DFT results

formula & system & theory & remark & result \\
\hline
α-cristobalite SiO$_{2}$(101) slab with 4.9 single Si–OH groups per square nanometer of surface & reaction O-TiBr3* + H2O → O-TiBr2(OH)* + HBr (co-reactant's ligand exchange; following O-H* + TiBr4 → O-TiBr3* + HBr; the grafted Ti is bonded to one O of the surface), 1.63 nm² cell & transition-state theory on HSE06-D3(BJ)//r2SCAN+rVV10 with a ωB97M-V cluster correction & r2SCAN+rVV10 missed its lab check on barriers & log10 k for the surface reaction of the adsorbed reactant (k in s⁻¹, 400 °C) 5.1 \\
Ge(100)-(2×1):H,SH in which every dimer carries one SH and one H and every SH sits on the same side of the row & etch step (*Ge)2(*GeH)Ge(SH) + HF(g) + H2O(g) → (*Ge)2(*GeH)GeF + H2O(g) + H2S(g) (HF replacing SH, with H2O as the proton's relay), at a site where one Ge atom starts bonded to S at 2.26, Ge at 2.45, Ge at 2.46, Ge at 2.50 Å, 1.28 nm² cell & transition-state theory on ωB97M-V//r2SCAN+rVV10 & r2SCAN+rVV10 missed its lab check on barriers & log10 k (k in s⁻¹) at 25 °C, starting from the adsorbed state -9.4; log10 k (k in s⁻¹) at 250 °C, starting from the adsorbed state -0.4; log10 k (k in s⁻¹) at 600 °C, starting from the adsorbed state 4.4 \\
otherwise bare Si(001)-(2×1) & reaction SiH2Cl* → SiH2* + Cl* (decomposition of an adsorbed fragment; the group's Cl moves to a surface Si atom that is three or more bonds from its site, and its Si atom bonds to a surface Si atom that is two bonds from its site) at the two atoms of one dimer (Si-SiH2Cl and Ge-Cl), 2.36 nm² cell & transition-state theory on HSE06-D3(BJ)//r2SCAN+rVV10 & r2SCAN+rVV10 missed its lab check on barriers; a state with two lone dangling bonds may have a lower, spin-polarized form; the reference surface relaxed to a lower form & log10(k/s⁻¹) at 400 °C 7.7; log10(k/s⁻¹) at 600 °C 8.6 \\
(0001) surface of β-Si$_{3}$N$_{4}$ covered with NH$_{2}$ (6.0 nm⁻²) and NH (6.0 nm⁻²) & reaction N-H* + N-Al(NH2)2* → (N)2Al(NH2)* + NH3 (condensation; following N-H* + AlMe3 → N-AlMe2* + CH4 and then N-AlMe2* + NH3 → N-AlMe(NH2)* + CH4 and then N-AlMe(NH2)* + NH3 → N-Al(NH2)2* + CH4; the grafted Al is bonded to one N and two NH2 of the surface), 1.50 nm² cell & transition-state theory on RPBE//r2SCAN+rVV10 & not checked against measurements & log10 of the barrier-crossing rate constant (k in s⁻¹) at 100 °C 5.3; log10 of the barrier-crossing rate constant (k in s⁻¹) at 200 °C 6.9; log10 of the barrier-crossing rate constant (k in s⁻¹) at 300 °C 8.0; log10 of the barrier-crossing rate constant (k in s⁻¹) at 400 °C 8.7 \\